Simulation summary

1. InGaZnO4 (amorphous, low density, 5.24 g/cm³), In atom (bonded to 6 O; 3.09 Å from the defect) at interstitial H (charge +1; as a hydroxyl; nearest metals Ga at 2.5 Å, Zn at 2.5 Å, Zn at 2.9 Å, In at 3.1 Å and In at 3.4 Å): r2SCAN meta-GGA (remark: such values missed their lab check, which had only other elements; a learned potential made the glass; the sign means little, as η is near 1) quadrupole coupling C_Q of ¹¹⁵In -173 MHz, field-gradient asymmetry η 0.92
2. a-In2O3, In atom (bonded to 5 O; 3.17 Å from the defect) at interstitial H (charge -1; as a hydroxyl; nearest metals In at 2.5 Å, In at 2.5 Å, In at 2.6 Å, In at 2.8 Å and In at 2.8 Å): r2SCAN meta-GGA (remark: such values missed their lab check, which had only other elements; a learned potential made the glass; it may ionize in a larger cell; metals trap two of the electrons, and in HSE06 such forms are almost never as stable as charge +1; includes a lasting rearrangement of the glass) quadrupole coupling C_Q of ¹¹⁵In 155 MHz, field-gradient asymmetry η 0.61
3. amorphous 4:1:1 indium-gallium-zinc oxide, In atom (bonded to 5 O at 2.04 to 2.23 Å), defect-free, melt-quenched sample 4: LAK on r2SCAN geometries (remark: such values missed their lab check, which had only other elements; a learned potential made the glass) quadrupole coupling C_Q of ¹¹⁵In -207 MHz
4. amorphous 2:1:1 indium-gallium-zinc oxide, In atom (bonded to 4 O; 3.84 Å from the defect) at an O vacancy (charge 0; the missing O was bonded to 3 In; nearest metals In at 1.7 Å, In at 1.9 Å, In at 2.3 Å, In at 3.1 Å and Ga at 3.3 Å): r2SCAN meta-GGA (remark: such values missed their lab check, which had only other elements; a learned potential made the glass) quadrupole coupling C_Q of ¹¹⁵In 161 MHz, field-gradient asymmetry η 0.26
5. amorphous In-Ga-Zn oxide (In:Ga:Zn = 4:2:3), In atom (with a share of the trapped electrons; neighbours O at 2.11, 2.13, 2.14, 2.22 and 2.39 Å; nearest metal In at 2.99 Å; 2.27 Å from the defect) at an O vacancy (charge 0; the missing O was bonded to 3 In and 1 Zn; nearest metals In at 1.9 Å, In at 2.2 Å, Zn at 2.3 Å, In at 2.3 Å and Zn at 3.2 Å): LAK on r2SCAN geometries (remark: such values missed their lab check, which had only other elements; a learned potential made the glass; it may ionize in a larger cell; the sign means little, as η is near 1) quadrupole coupling C_Q of ¹¹⁵In 103 MHz, field-gradient asymmetry η 0.70